compound  symmetry  case  theory  remark  result
rhombohedral scandium(III) sulfide  R-3c, rhombohedral  (10-10) surface plane, t_film = 5.5 Å  DFT-HSE06  -  conduction band minimum below the vacuum level 4.53 eV
trigonal In2CuNi2  P-3m1, trigonal  (10-10) surface plane, t_film = 10.7 Å  DFT-HSE06  doubtful: it includes the strain energy of another functional's geometry  specific surface energy 1.47 J m⁻²
hexagonal ZnKP  P63/mmc, hexagonal  Te(P) defect, sublattice concentration 1/8  PBEsol+U  -  computed largest energy gap near the Fermi level 0.741 eV; computed ε(lowest unoccupied) − ε(highest occupied) 0.000 eV
rhombohedral Mo2W2Ta  R-3m, rhombohedral  (0001) surface plane, t_film = 13.7 Å  HSE03  -  WF 4.07 eV